Q: What does SCAN give for a sheet of W₃Se₄S₂ (remark: doubtful: the cell and its end members may not have kept one structure)?
A: The mixing enthalpy ΔH_mix with respect to WS₂ and WSe₂ in the same 2D structure is -1.501 meV per atom.

Task: estimate the SCAN result for a sheet of W₃Se₅S (remark: doubtful: the cell and its end members may not have kept one structure).
Answer: mixing enthalpy ΔH_mix with respect to WS₂ and WSe₂ in the same 2D structure 0.369 meV per atom

Task: estimate the PBEsol result for a sheet of W₃SeS₅ (remark: doubtful: the cell and its end members may not have kept one structure).
Answer: mixing enthalpy ΔH_mix with respect to WS₂ and WSe₂ in the same 2D structure -0.216 meV per atom